First-principles data

Calculations on L21 Ni2VGa with r2SCAN yield a density of 8.36 g/cm³, an energy above competing phases of 15 meV/atom, a cohesive energy of 4.51 eV/atom and a states at Fermi level of 0.71 per eV per atom.